Within DFT (r2SCAN), ScGa3O6 in Cm (+1% biaxial strain in the (001) plane) is found to have a V/N of 10.8 Å^3/atom.